Calculated properties

When a short-circuited Ir(111)/Hf₀.₅Zr₀.₅O₂(111)/Ir(111) capacitor with the film in the ferroelectric Pca2_1 phase (6 cation planes thick, ordered alloy, fcc Ir strained to fit the film, abrupt single-domain model, polarization counted from cubic fluorite, with 1/2 H added for each outermost cation at its top interface, polarized toward the top interface, planes counted from the interface that the polarization points away from) is calculated with r2SCAN+rVV10 (remark: not checked against measurements), the DOS at the Fermi level in cation layer 1 is 0.050 per eV per cation, the DOS at the Fermi level in cation layer 2 is 0.0028 per eV per cation, the DOS at the Fermi level in cation layer 3 is 0.00018 per eV per cation, the DOS at the Fermi level in cation layer 4 is 0.00014 per eV per cation, the DOS at the Fermi level in cation layer 5 is 0.0033 per eV per cation and the DOS at the Fermi level in cation layer 6 is 0.054 per eV per cation.
When a shorted FeCAP made of (001)-oriented Pca21 Hf₀.₅Zr₀.₅O₂ and (111)-oriented, titanium-terminated TiN electrodes (8 cation planes thick, ordered alloy, rock-salt TiN strained to fit the film, abrupt single-domain model, polarization counted from cubic fluorite, with W in place of all the outermost cations and 1 O added for each outermost cation at its top interface, polarized away from the top interface, planes counted from the interface that the polarization points away from) is calculated with r2SCAN+rVV10 (remark: not checked against measurements; the film became distorted at an interface), the DOS at the Fermi level in cation layer 1 is 1.1 per eV per cation, the DOS at the Fermi level in cation layer 2 is 0.034 per eV per cation, the DOS at the Fermi level in cation layer 3 is 0.0021 per eV per cation, the DOS at the Fermi level in cation layer 4 is 0.00014 per eV per cation, the DOS at the Fermi level in cation layer 5 is 0.00031 per eV per cation and the DOS at the Fermi level in cation layer 6 is 0.0057 per eV per cation.